First-principles data

Task: estimate the HSE12s result for tetragonal MoCu2Ni in P4/mmm, No. 123 (at the lattice parameters of MoRu2Ni).
Answer: magnetic moment 1.0 μB per atom

Task: estimate the rSCAN result for orthorhombic Pt2CuZn in Pmm2, No. 25.
Answer: density of states within about 0.2 eV of the Fermi level 0.364 states/eV per atom and mean Fermi velocity 7.241 10⁵ m/s

Q: What does GGA-PBEsol give for hexagonal NiGaO3 in P63/mmc, No. 194 ((11-20)-plane biaxial strain: +1%)?
A: The strain normal to the (11-20) plane is -1.202 %.

Q: What does PET-OMAD-S (machine-learned potential) give for rhombohedral Sc3As2 in R-3m, No. 166?
A: The lowest optical phonon at the zone centre (negative if imaginary) is -39.48 cm⁻¹.

Q: What does LDA give for gallium antimonide (GaSb)?
A: The volume is 28 Å³ per atom.

Task: estimate the r²SCAN result for orthorhombic Zr2RuSi2 in Immm, No. 71 (remark: without LO-TO splitting).
Answer: highest zone-center phonon 432 cm⁻¹

Task: estimate the WC result for RbLi2Bi in R3m.
Answer: volume 34 Å³ per atom

Task: estimate the HISS result for orthorhombic MgPt5 in Cmmm, No. 65 (+1.5% [100] uniaxial strain).
Answer: computed band gap 0.0 eV

Task: estimate the r²SCAN result for hexagonal ScZrN in P-6m2, No. 187 ((11-20)-plane biaxial strain: +0.75%).
Answer: lowest optical phonon at the zone centre (negative if imaginary) 43.76 cm⁻¹

Task: estimate the r²SCAN-L result for rhombohedral HfCoNiSi3 in R3m, No. 160.
Answer: formation energy -0.4 eV per atom

Q: What does MN15 give for tetragonal ordered GaP0.5Sb0.5 in I-42d, No. 122?
A: The computed band gap is 2.8 eV.

Task: estimate the GGA-PBEsol result for AuSn2In in I-4m2.
Answer: density of states within about 0.2 eV of the Fermi level 0.398 states/eV per atom, mean Fermi velocity 10.68 10⁵ m/s, Drude plasma energy (mean over directions) 8.097 eV, Drude plasma energy (in the basal plane) 7.648 eV, Drude plasma energy (along c) 8.929 eV and resistivity times mean free path, ρλ (mean over directions) 9.488 10⁻¹⁶ Ω m²